indium gallium zinc oxide (space group No. 10), Cr$_{Ga}$, Ga and Zn ordered in rows, charge +1, spin 1, about Cs symmetry, nucleus: Ga with 4 O at 1.87 to 1.88 Å, 3.18 Å from the atom with the most spin; DD-PBE0 on HSE06 geometries; quadrupole coupling eQVzz/h of ⁶⁹Ga 9.26 MHz; net spin on the atom (in its Voronoi cell) 0.004 electrons